First-principles data

TiN(111), with a full layer of O in the places of the next N, and H on one O in three, carrying the product of O-H* + CoCp2 → O-Co(C5H5)* + CpH, H2 adsorbed, 0.93 nm² surface unit cell by r2SCAN+rVV10 (remark: the precursor's own reaction is doubtful) -> change in the cell's dipole moment on adsorption (positive if its positive end points outward) -0.02 e Å, change in work function on adsorption 0.04 eV, zero-point correction to the adsorption energy 0.06 eV, harmonic entropy of adsorption (250 °C, 1 bar) -71 J/(mol K)
bare Cu(111), (benzene)(1,3-cyclohexadiene)ruthenium adsorbed, 0.88 nm² cell by r2SCAN+rVV10 -> change in the cell's dipole moment on adsorption (positive if its positive end points outward) 0.42 e Å, change in work function on adsorption -0.85 eV, zero-point correction to the adsorption energy -0.01 eV, harmonic entropy of adsorption (250 °C, 1 bar) -174 J/(mol K)
non-crystalline SiO2 with 4.1 surface OH groups per square nanometer, Co(CO)3(NO) adsorbed, 1.45 nm² surface unit cell by r2SCAN+rVV10 (remark: one patch of a glass that a learned potential made; the slab has a lower form) -> change in the cell's dipole moment on adsorption (positive if its positive end points outward) -0.09 e Å, zero-point correction to the adsorption energy 0.03 eV, harmonic entropy of adsorption (250 °C, 1 bar) -183 J/(mol K)
clean Ru(0001), H2O adsorbed on a full inhibitor layer of trimethylamine (bound by NMe3 → C3H8N* + ½ H2; 3.2 per nm²), 1.57 nm² surface unit cell by r2SCAN+rVV10 (remark: includes a rearrangement of the surface) -> change in the cell's dipole moment on adsorption (positive if its positive end points outward) -0.23 e Å, change in work function on adsorption 0.27 eV, zero-point correction to the adsorption energy 0.05 eV, harmonic entropy of adsorption (250 °C, 1 bar) -121 J/(mol K)
clean W(110), H2O adsorbed on a full inhibitor layer of butyltrihydroxysilane (bound by Si(nBu)(OH)3 → SiC4H11O3* + ½ H2; 5.4 per nm²), 1.48 nm² surface unit cell by r2SCAN+rVV10 (remark: includes a rearrangement of the surface) -> change in the cell's dipole moment on adsorption (positive if its positive end points outward) 0.05 e Å, change in work function on adsorption -0.07 eV, zero-point correction to the adsorption energy 0.06 eV, harmonic entropy of adsorption (250 °C, 1 bar) -160 J/(mol K)
disordered RuO2 layer on Ru(0001), with 3.8 OH per nm² (a model of ruthenium's native oxide), carrying the product of O-H* + MoF6 → O-MoF5* + HF, H2 adsorbed, 1.57 nm² surface unit cell by r2SCAN+rVV10 (remark: one patch of a glass that a learned potential made; the precursor's own reaction is doubtful) -> change in the cell's dipole moment on adsorption (positive if its positive end points outward) 0.07 e Å, change in work function on adsorption -0.08 eV, zero-point correction to the adsorption energy 0.08 eV, harmonic entropy of adsorption (250 °C, 1 bar) -90 J/(mol K)
(NH2 + H)/Si(100)-(2×1) (1 NH2 and 1 H per dimer, all NH2 on the same side of the row), tricarbonyl(2,3-dimethylbutadiene)ruthenium adsorbed, 1.18 nm² surface unit cell by r2SCAN+rVV10 -> change in the cell's dipole moment on adsorption (positive if its positive end points outward) 0.08 e Å, zero-point correction to the adsorption energy 0.01 eV, harmonic entropy of adsorption (250 °C, 1 bar) -190 J/(mol K)
clean Co(0001), (1,3-cyclohexadiene)(p-cymene)ruthenium adsorbed, 1.47 nm² surface unit cell by r2SCAN+rVV10 (remark: a lower, reacted state exists) -> change in the cell's dipole moment on adsorption (positive if its positive end points outward) 1.25 e Å, change in work function on adsorption -1.53 eV, zero-point correction to the adsorption energy -0.11 eV, harmonic entropy of adsorption (250 °C, 1 bar) -209 J/(mol K)
clean amorphous HfO2, tetrakis(tert-butoxo)hafnium adsorbed, 1.19 nm² surface unit cell by r2SCAN+rVV10 (remark: crowded by its periodic images; one patch of a glass that a learned potential made) -> change in the cell's dipole moment on adsorption (positive if its positive end points outward) 0.70 e Å, zero-point correction to the adsorption energy 0.12 eV, harmonic entropy of adsorption (250 °C, 1 bar) -307 J/(mol K)
Si0.5Ge0.5(100)-(2×1), with one H on each dimer atom, SiCl4 adsorbed, 1.22 nm² cell by r2SCAN+rVV10 (remark: one random arrangement of the alloy) -> change in the cell's dipole moment on adsorption (positive if its positive end points outward) 0.02 e Å, zero-point correction to the adsorption energy 0.01 eV, harmonic entropy of adsorption (250 °C, 1 bar) -145 J/(mol K)
amorphous Si3N4 with 4.3 NH2 and 4.3 NH per nm², H2O adsorbed on a full inhibitor layer of 2,2,6,6-tetramethyl-3,5-heptanedione (enol) (bound by Hthd + NH2* → C11H19O2* + NH3; 1.7 per nm²), 1.16 nm² cell by r2SCAN+rVV10 (remark: one patch of a glass that a learned potential made; the slab has a lower form) -> change in the cell's dipole moment on adsorption (positive if its positive end points outward) -0.02 e Å, zero-point correction to the adsorption energy 0.10 eV, harmonic entropy of adsorption (250 °C, 1 bar) -144 J/(mol K)